crystal, system, method, shortest bond length between an C atom of the adsorbate and an Y atom of the surface [Å], largest change in C–H bond distance upon adsorption [Å], largest adsorption-induced change in C-C bond length [Å]
C2H4 adsorbed on hydroxylated bixbyite Y2O3(111) with 3.1 × 10¹⁴ bridging OH per cm², "adsorbed as the whole molecule, 0.52 per square nanometre", r2SCAN+rVV10, 3.06, 0.006, 0.005